In2AlGa3Te5Se (Cm, #8) by MS-B86bl (remark: doubtful: it includes the strain energy of another functional's geometry) → E_mix (ref. In2Ga4Te5Se and In2Al4Te5Se, both Cm) 3.158 meV/atom